DFT results

When InGa2N3 (I-4m2) (+1% uniaxial strain along [001]) is calculated with PBE0@PBE, the calculated min. direct gap is 2.390 eV. When YScSi2O7 (C2) (+3% biaxial strain in the (010) plane) is calculated with LDA (VWN), the calculated min. direct gap is 4.773 eV. When calcium aluminum tantalum oxide (Ca2AlTaO6) (I4/m) is calculated with RPBE, the calculated min. direct gap is 4.198 eV. We ran DFT (PBE) on a sheet of CdI2 (+4% biaxial strain in its plane) and found that its calculated min. direct gap is 2.631 eV.